formula & symmetry & case & theory & remark & result \\
\hline
hexagonal AgZnSi & P-6m2, no. 187 & - & DFT (PBE) & - & theoretical band gap 0.00 eV \\
orthorhombic ScPb2BiO6 & Amm2, no. 38 & - & DFT (PBEsol) & doubtful: it includes the strain energy of another functional's geometry & formation energy -1.61 eV per atom \\
Na4CuCoF8 & I4/mcm & - & PBE+U & - & largest spin moment on one atom 2.750 μB \\
TaVC2 & P4/mmm & - & r2SCAN meta-GGA & - & density of states within about 0.2 eV of the Fermi level 0.487 states/eV per atom; mean Fermi velocity 5.380 10⁵ m/s; shear modulus (Hill average) 226.7 GPa; Young's modulus (Hill average) 551.1 GPa; elastic constant C11 619.4 GPa; elastic constant C12 221.9 GPa \\
orthorhombic LaLuAl2O6 & Imm2, no. 44 & -1.5% biaxial strain in the (100) plane & DFT (PBEsol) & - & theoretical smallest direct gap 4.330 eV \\
orthorhombic Nb2Se5 & Cmmm, no. 65 & - & DFT (PBE) & - & formation energy -0.40 eV per atom \\
monoclinic Fe2PtNi & P2/m, no. 10 & - & r2SCAN meta-GGA & - & net magnetic moment 1.76 μB per atom \\
AuAgGa6 & R-3m & - & revPBE & - & density of states within about 0.2 eV of the Fermi level 0.353 states/eV per atom \\
hexagonal TaNbC2 & P-6, no. 174 & - & PET-MAD-S 1.6 (machine-learned potential) & - & formation energy -0.28 eV per atom \\
orthorhombic GaAl2AsSb2 & Imm2, no. 44 & at 1.5 GPa & r2SCAN meta-GGA & without LO-TO splitting & highest zone-center phonon frequency 362 cm⁻¹ \\
tetragonal Ba2TiNbO6 & P4/mmm, no. 123 & - & DFT (PBEsol) & - & density of states within about 0.2 eV of the Fermi level 0.198 states/eV per atom \\
CuIn2GeO6 & P-6m2 & +3% biaxial strain in the (11-20) plane & CHGNet 0.3.0 (machine-learned potential) & - & energy relative to the unstrained cell 3.999 meV/atom; mean in-plane stress, positive in tension 2.303 GPa \\
HfSnO4 & R-3m & - & PET-OMAD-S (machine-learned potential) & - & volume 10.8 Å³ per atom \\
orthorhombic KScHf2O6 & Amm2, no. 38 & at 2.5 GPa & r2SCAN meta-GGA & - & longest distance from Sc to its first shell of neighbours 1.972 Å; change in volume -1.568 % \\
orthorhombic BAl3As4 & Amm2, no. 38 & -1.5% biaxial strain in the (100) plane & GLLB-SC & - & theoretical smallest direct gap 0.846 eV \\
orthorhombic Nb4Zn3Al6Si3 & Pmm2, no. 25 & +2% biaxial strain in the (010) plane, other dimensions held & DFT (PBEsol) & - & mean distance to the nearest neighbour 2.648 Å; shortest distance from Zn to its first shell of neighbours 2.652 Å; longest distance from Zn to its first shell of neighbours 2.949 Å \\